First-principles data

Task: estimate the DFT (r2SCAN) result for Si on In's site next to interstitial H in CuAu-I ordered InGaAs2 (space group P-4m2) (an ordered alloy, in its lowest form at each charge) (remark: not checked against measurements).
Answer: minimum principal component of the elastic dipole tensor for q = 0 (positive = expansive) -5.0 eV, middle principal value of the elastic dipole tensor Pij at q = 0 (positive = expands the crystal) -5.0 eV and largest eigenvalue of the defect force-dipole tensor at charge 0 (positive when the defect expands the lattice) -4.2 eV

Q: What does DFT (r2SCAN) give for C on O's site in β-Ga2O3 (space group C2/m) (in its lowest form at each charge) (remark: the supercell may bias an open shell's anisotropy; not checked against measurements)?
A: The P_min (q = -1, EF at VBM), lowest principal value of the elastic dipole tensor Pij (P > 0 for expansion) is 3.1 eV, the intermediate principal value of the force dipole tensor (elastic dipole, positive for dilation of the crystal) in the -1 charge state, EF at the valence band top is 6.9 eV and the largest elastic dipole eigenvalue at charge -1, Fermi energy at the valence-band maximum (positive if the lattice expands) is 10.4 eV.

Task: estimate the DFT (r2SCAN) result for a vacancy of Hf next to interstitial H in HfO2 (space group Pca21) (in its lowest form at each charge) (remark: not checked against measurements).
Answer: P_min (q = -3, EF at VBM), lowest principal value of the elastic dipole tensor Pij (P > 0 for expansion) 4.2 eV, intermediate principal value of the force dipole tensor (elastic dipole, positive for dilation of the crystal) in the -3 charge state, EF at the valence band top 11.6 eV and largest elastic dipole eigenvalue at charge -3, Fermi energy at the valence-band maximum (positive if the lattice expands) 14.1 eV

Task: estimate the DD-r2SCAN result for a fluorine-for-nitrogen substitution complexed with interstitial hydrogen in alpha-GaN (in its lowest form at each charge) (remark: the pair may not be bound; not checked against measurements).
Answer: P_min (q = +3, EF at VBM), lowest principal value of the elastic dipole tensor Pij (P > 0 for expansion) 10.7 eV, intermediate principal value of the force dipole tensor (elastic dipole, positive for dilation of the crystal) in the +3 charge state, EF at the valence band top 17.2 eV and largest elastic dipole eigenvalue at charge +3, Fermi energy at the valence-band maximum (positive if the lattice expands) 20.4 eV

Q: What does DD-r2SCAN give for As on Si's site next to Zn on Si's site in diamond cubic Si (space group Fd-3m) (in its lowest form at each charge)?
A: The minimum principal component of the elastic dipole tensor for q = 0 (positive = expansive) is -2.3 eV, the middle principal value of the elastic dipole tensor Pij at q = 0 (positive = expands the crystal) is 4.8 eV and the largest eigenvalue of the defect force-dipole tensor at charge 0 (positive when the defect expands the lattice) is 4.8 eV.

Q: What does hybrid DFT (HSE06) give for interstitial iron in 4H-SiC (in its lowest form at each charge) (remark: not checked against measurements)?
A: The P_min (q = +2, EF at VBM), lowest principal value of the elastic dipole tensor Pij (P > 0 for expansion) is -1.8 eV, the intermediate principal value of the force dipole tensor (elastic dipole, positive for dilation of the crystal) in the +2 charge state, EF at the valence band top is 11.8 eV and the largest elastic dipole eigenvalue at charge +2, Fermi energy at the valence-band maximum (positive if the lattice expands) is 11.8 eV.

Task: estimate the hybrid DFT (HSE06) result for N on O's site in HfSiO4 (space group I41/amd) (in its lowest form at each charge) (remark: not checked against measurements).
Answer: P_min (q = -1, EF at VBM), lowest principal value of the elastic dipole tensor Pij (P > 0 for expansion) 3.5 eV, intermediate principal value of the force dipole tensor (elastic dipole, positive for dilation of the crystal) in the -1 charge state, EF at the valence band top 4.1 eV and largest elastic dipole eigenvalue at charge -1, Fermi energy at the valence-band maximum (positive if the lattice expands) 7.4 eV

Q: What does DFT (r2SCAN) give for an yttrium-for-aluminum substitution complexed with the aluminum vacancy in w-AlN (in its lowest form at each charge) (remark: not checked against measurements)?
A: The P_min (q = -1, EF at VBM), lowest principal value of the elastic dipole tensor Pij (P > 0 for expansion) is 1.1 eV, the intermediate principal value of the force dipole tensor (elastic dipole, positive for dilation of the crystal) in the -1 charge state, EF at the valence band top is 27.2 eV and the largest elastic dipole eigenvalue at charge -1, Fermi energy at the valence-band maximum (positive if the lattice expands) is 31.6 eV.

Task: estimate the DFT (r2SCAN) result for a fluorine-for-oxygen substitution complexed with a nitrogen-for-oxygen substitution in cubic Y₂O₃ (in its lowest form at each charge) (remark: the pair may not be bound; the supercell may bias an open shell's anisotropy; not checked against measurements).
Answer: P_min (q = +3, EF at VBM), lowest principal value of the elastic dipole tensor Pij (P > 0 for expansion) 1.9 eV, intermediate principal value of the force dipole tensor (elastic dipole, positive for dilation of the crystal) in the +3 charge state, EF at the valence band top 7.3 eV and largest elastic dipole eigenvalue at charge +3, Fermi energy at the valence-band maximum (positive if the lattice expands) 12.4 eV

Q: What does DFT (r2SCAN) give for a tungsten-for-germanium substitution in rutile GeO₂ (space group P4₂/mnm) (in its lowest form at each charge) (remark: not checked against measurements)?
A: The P_min (q = +2, EF at VBM), lowest principal value of the elastic dipole tensor Pij (P > 0 for expansion) is 5.1 eV, the intermediate principal value of the force dipole tensor (elastic dipole, positive for dilation of the crystal) in the +2 charge state, EF at the valence band top is 12.4 eV and the largest elastic dipole eigenvalue at charge +2, Fermi energy at the valence-band maximum (positive if the lattice expands) is 15.7 eV.

Q: What does hybrid DFT (HSE06) give for a gold-for-hafnium substitution in Hf1 O4 Zr1 (space group Pc) (an ordered alloy, in its lowest form at each charge) (remark: not checked against measurements)?
A: The P_min (q = +1, EF at VBM), lowest principal value of the elastic dipole tensor Pij (P > 0 for expansion) is -3.8 eV, the intermediate principal value of the force dipole tensor (elastic dipole, positive for dilation of the crystal) in the +1 charge state, EF at the valence band top is 4.4 eV and the largest elastic dipole eigenvalue at charge +1, Fermi energy at the valence-band maximum (positive if the lattice expands) is 11.5 eV.

Q: What does hybrid DFT (HSE06) give for an osmium-for-silicon substitution in alpha-quartz SiO₂ (space group P3₂21) (in its lowest form at each charge) (remark: the supercell may bias an open shell's anisotropy; not checked against measurements)?
A: The P_min (q = -1, EF at VBM), lowest principal value of the elastic dipole tensor Pij (P > 0 for expansion) is -8.6 eV, the intermediate principal value of the force dipole tensor (elastic dipole, positive for dilation of the crystal) in the -1 charge state, EF at the valence band top is 8.2 eV and the largest elastic dipole eigenvalue at charge -1, Fermi energy at the valence-band maximum (positive if the lattice expands) is 10.5 eV.

Q: What does DD-r2SCAN give for Rh on Al's site in α-Al2O3 (space group R-3c) (in its lowest form at each charge) (remark: not checked against measurements)?
A: The minimum principal component of the elastic dipole tensor for q = 0 (positive = expansive) is 8.9 eV, the middle principal value of the elastic dipole tensor Pij at q = 0 (positive = expands the crystal) is 9.6 eV and the largest eigenvalue of the defect force-dipole tensor at charge 0 (positive when the defect expands the lattice) is 9.6 eV.

Q: What does hybrid DFT (HSE06) give for a niobium-for-zirconium substitution in monoclinic ZrO₂ (in its lowest form at each charge) (remark: the supercell may bias an open shell's anisotropy; not checked against measurements)?
A: The minimum principal component of the elastic dipole tensor for q = 0 (positive = expansive) is -5.1 eV, the middle principal value of the elastic dipole tensor Pij at q = 0 (positive = expands the crystal) is -2.6 eV and the largest eigenvalue of the defect force-dipole tensor at charge 0 (positive when the defect expands the lattice) is -1.2 eV.

Q: What does DFT (r2SCAN) give for a vacancy of Si in zinc-blende SiGe (space group F-43m) (an ordered alloy, in its lowest form at each charge) (remark: the spin is unsure; not checked against measurements)?
A: The P_min (q = -1, EF at VBM), lowest principal value of the elastic dipole tensor Pij (P > 0 for expansion) is -6.7 eV, the intermediate principal value of the force dipole tensor (elastic dipole, positive for dilation of the crystal) in the -1 charge state, EF at the valence band top is -6.7 eV and the largest elastic dipole eigenvalue at charge -1, Fermi energy at the valence-band maximum (positive if the lattice expands) is -5.2 eV.

Task: estimate the HSEsol result for a gallium-on-zinc antisite complexed with a zinc-on-gallium antisite in Ga1 In1 O4 Zn1 (space group P2/m) (with its cations ordered, in its lowest form at each charge) (remark: the supercell may bias an open shell's anisotropy; not checked against measurements).
Answer: P_min (q = +1, EF at VBM), lowest principal value of the elastic dipole tensor Pij (P > 0 for expansion) 0.2 eV, intermediate principal value of the force dipole tensor (elastic dipole, positive for dilation of the crystal) in the +1 charge state, EF at the valence band top 0.5 eV and largest elastic dipole eigenvalue at charge +1, Fermi energy at the valence-band maximum (positive if the lattice expands) 5.6 eV